First-principles data

| Crystal | Space group | Case | Functional | Remark | Isotropic component of the aluminum-27 hyperfine interaction [MHz] | ²⁷Al anisotropic hyperfine constant b (A∥ = a + 2b) [MHz] |
|---|---|---|---|---|---|---|
| wurtzite aluminum nitride | - | tungsten-for-aluminum substitution, charge 0, spin 3/2, about Cs symmetry, nucleus: Al with 4 N at 1.88 to 1.90 Å, 3.2 Å from the atom with the most spin | r²SCAN on HSE06 geometries | the ground state is unsure; the isotropic part lacks core polarization | 7.02 | 0.42 |
| alpha-aluminium oxide | R-3c | manganese-for-aluminum substitution, charge -1, spin 5/2, about C3 symmetry, nucleus: Al with 6 O at 1.90 to 1.93 Å, 2.76 Å from the atom with the most spin | PBEsol on HSE06 geometries | the isotropic part lacks core polarization | -0.27 | 0.85 |